baddeleyite-type hafnium oxide, Al substituting for Hf neighboring In substituting for Hf, net charge -2 e
functional: r²SCAN
remark: such values missed their lab check
initial-state ΔBE(O 1s) vs. defect-free crystal (single atom at r = 0.8 Å from defect center): -0.94 eV
initial-state ΔBE(O 1s) vs. defect-free crystal (single atom at r = 2.2 Å from defect center): -0.57 eV
initial-state ΔBE(O 1s) vs. defect-free crystal (single atom at r = 2.3 Å from defect center): -0.62 eV
initial-state ΔBE(O 1s) vs. defect-free crystal (single atom at r = 2.4 Å from defect center): -0.35 eV
initial-state O 1s core-level binding-energy shift relative to the perfect crystal (single atom 3.0 Å from the defect center, lower value of the 2 inequivalent sites at that distance): -0.54 eV
O 1s BE(defective) − BE(pristine), initial state only, single atom, higher-valued of 2 kinds of site at 3.0 Å from the defect centre: -0.40 eV

a single Mn adatom at an A step (with a square microfacet) of Rh(111)
functional: transition-state theory on PBEsol
remark: the same calculation in r2SCAN+rVV10 missed its lab check on barriers; only a scale, as the barrier is under 3 kT
Γ_hop per path on the terrace at 400 °C: 2e+11 s⁻¹